Simulation summary

GGA-PBE gives BaSrZrTiO6 (I-4) (remark: doubtful: it includes the strain energy of another functional's geometry) an energy of mixing ΔE_mix (reference states: BaSrZr2O6 and BaSrTi2O6, both in space group I-42m) of 5.139 meV per atom.